Simulation summary

reaction SiH3N(CH3)2* → N(CH3)2* + SiH3* on Si-terminated MnP-type RhSi(011) (axes b < a < c) precovered with 3.8 CH2CHCH2 per nm², supercell area of 1.58 nm² by RPBE//rev-vdW-DF2 (remark: the layer has a lower arrangement that the search missed; the layer rearranges into a higher form than its reference, and a lower one may exist; only an estimate, as no saddle converged) -> energy of the transition state less that on the clean surface, both relative to the gas 0.57 eV
hexagonal La2O3 (space group P-3m1), Al on La's site next to N on O's site, charge -1, at a 4-fold site of O, C1 but nearly Cs symmetry, atom: the defect's N, with 1 Al, 3 La and 1 O as neighbours by r2SCAN -> on-site force constant (stiffest axis, with all other atoms held) 20.2 eV/Å², on-site force constant (middle axis, with all other atoms held) 8.90 eV/Å², on-site force constant (softest axis, with all other atoms held) 6.90 eV/Å²